DFT results

r2SCAN+SOC gives the point defect La_Ca in dicalcium cuprate (Ca2CuO3) in Immm, #71 (sublattice concentration 1/10) (remark: doubtful: it includes the strain energy of another functional's geometry) a substitutional energy of -1.08 eV. WC predicts that LaAgCu in C2/m, #12 has a DOS within ~0.2 eV of E_F of 0.687 states/eV per atom. r2SCAN meta-GGA gives the point defect V_Ta^0 in Ta2W3C5 in Amm2, #38 (30-site supercell) a DOS within ~0.4 eV of E_F of 0.414 states/eV per atom. r2SCAN meta-GGA gives Ta3Nb2Fe in Cmmm, #65 a V/N of 16.9 A^3/atom. DFT-LDA predicts that the point defect Al_Sn (site 4 of 4) in Sn4S6SeTe in P3m1, #156 (sublattice concentration 1/16) has a DOS within ~0.4 eV of E_F of 0.261 states/eV per atom. r2SCAN+D3(BJ)-ATM predicts that the point defect Ir_Cu in stannite-type copper zinc tin selenide (sublattice concentration 1/8) (remark: doubtful: the moment doesn't fit the electron count, so bands are partly filled on this k-mesh) has a total magnetization of the cell of 0.981 μ_B and a maximum local spin moment of 0.481 μ_B. GGA-PBEsol predicts that LaCoPb2Si in Fmm2, #42 has a θ_D from elastic constants of 241.5 K. HISS predicts that Mg4PdBi in C2/c, #15 has a DOS within ~0.4 eV of E_F of 0.271 states/eV per atom. r2SCAN meta-GGA predicts that the point defect V_Cl^0 (4-fold site) in KNa2SbCl6 in R3, #146 (30-atom supercell, referenced to the pure elements) (remark: doubtful: it includes the strain energy of another functional's geometry) has a defect formation enthalpy ΔH_f of 2.80 eV. r2SCAN meta-GGA gives the point defect C_i^0 in V5P3 in P63/mcm, #193 (32-site supercell) a DOS within ~0.4 eV of E_F of 0.810 states/eV per atom. r2SCAN meta-GGA gives the (100) face of In5PAs3Sb in Imm2, #44 (8.7 Å thick) a surface energy per unit area of 0.54 J m⁻². HSE06 hybrid DFT predicts that the (10-10) face of Au2Ag7 in P-62m, #189 (13.7 Å thick) (remark: doubtful: it includes the strain energy of another functional's geometry) has a surface energy per unit area of 0.77 J m⁻². r2SCAN meta-GGA gives the (010) face of Co6Ga5Al in Cmmm, #65 (6.0 Å thick) a surface energy per unit area of 1.76 J m⁻². GGA-PBEsol gives MoMnAs in F-43m, #216 a longitudinal wave speed c_L in a polycrystal of 6.317 km s⁻¹, an isotropic aggregate V_S of 3.249 km s⁻¹ and a θ_D from elastic constants of 444.4 K. MS1 predicts that the point defect V_In^0 in La6In2O in Fm-3m, #225 (36-atom supercell, referenced to the pure elements) (remark: doubtful: it includes the strain energy of another functional's geometry) has a defect formation enthalpy ΔH_f of 3.28 eV. rVV10 predicts that the point defect As_P in yavapaiite-type BaHfP2O8 (sublattice concentration 1/6) (remark: doubtful: it includes the strain energy of another functional's geometry) has a substitutional energy of 4.21 eV.